r2SCAN+U run on CrTi5P6O24 (P1) finished: mean Cr Bader volume = 7.6 Å3, mean Ti Bader volume = 8.7 Å3, mean P Bader volume = 2.8 Å3, mean O Bader volume = 15.3 Å3
r²SCAN run on Cu3PtCa3 (C2/m) finished: mean Ca Bader volume = 15.1 Å3, mean Pt Bader volume = 29.2 Å3, mean Cu Bader volume = 25.6 Å3